DFT results

formula; space group; method; shear modulus [GPa]; elastic modulus [GPa]
Sb16Se21S3; P-1, #2; r²SCAN+rVV10; 14; 35
Nd2Rh2Al; C2/c; DFT-r2SCAN; 28; 76